## ZrSeH2 [R3m]
evGW0@r2SCAN results
calculated band gap: 1.18 eV

## TiSn2S2Se4 [C2/m], sheet, 1 layer
HSE06+D3 results
calculated band gap: 0.73 eV

## Cd4Zn6Te3SSe6 [Pm]
HSE06 results
calculated band gap: 0.72 eV

## USSe [Pnma, orthorhombic]
HSE06 results
calculated band gap: 0.00 eV

## PtPd$_{3}$Se$_{8}$ [C2/m, monoclinic], 2D sheet, 1L
LDA results
calculated band gap: 0.69 eV

## LaRhSn$_{2}$ [Cmcm, orthorhombic], (100) surface, t$_{film}$ = 4.5 Å
PBEsol results
calculated band gap: 0.00 eV

## wurtzite cadmium monoxide, (10$\bar{1}$0) surface, t$_{film}$ = 12.6 Å
HSE06 results
calculated band gap: 1.28 eV
lab value: bulk CdO (phase not stated): optical gap 2.1 eV (table mostly from optical gaps)

## Zr$_{4}$PtSi [P4/mcc, tetragonal], (101) surface, t$_{film}$ = 8.3 Å
r2SCAN+SOC results
calculated band gap: 0.00 eV